Calculated properties

With r2SCAN meta-GGA, we obtain for GeSn₂C₃ (space group P3m1) a heat of formation of 0.6 eV per atom.